At the AM05 level, GaAlAsSb (P3m1) (-1.2% biaxial strain in the (0001) plane) shows a computed smallest direct gap of 0.344 eV.
At the r2SCAN level, Zn2Cd3SSe4 (Imm2) (+1.5% biaxial strain in the (001) plane) shows a computed smallest direct gap of 1.299 eV.
According to HSE06, the gallium tantalum bismuth oxide Ga2TaBiO8 (Cmmm) has a computed smallest direct gap of 1.762 eV.
At the vdW-DF3-opt1 level, the silver bismuth oxide AgBi3O6 (P2/m) shows a computed smallest direct gap of 0.799 eV.
At the LDA level, Cs3PS3 (R3m) shows a computed smallest direct gap of 2.342 eV.
According to SG4, InGa4P5 (R3m) (+2% uniaxial strain along [0001], other dimensions held) has a computed smallest direct gap of 0.988 eV.
According to N12, lithium zinc arsenide (LiZnAs) (P4/nmm) has a computed smallest direct gap of 1.093 eV. As measured, LiZnAs (F-43m) has a band gap of 1.51 eV.
According to TASK, the tin indium bismuth selenide SnInBiSe (P3m1) has a computed smallest direct gap of 0.596 eV.
At the HSE06 level, ordered CdS0.5Se0.5 (I-42d) shows a computed smallest direct gap of 1.753 eV.
At the MN15-L level, AlHCl (I4/mmm) shows a computed smallest direct gap of 2.649 eV.
At the LDA level, BaPdSe2O6 (C2/c) shows a computed smallest direct gap of 1.839 eV.
According to r2SCAN+D3(BJ)-ATM, Bi2Si2O7 (C2/m) has a computed smallest direct gap of 2.814 eV.